First-principles data

We ran r2SCAN+rVV10 on Zn$_{2}$SiSe$_{4}$ in I-4 and found that its enthalpy of formation is -0.7 eV/atom.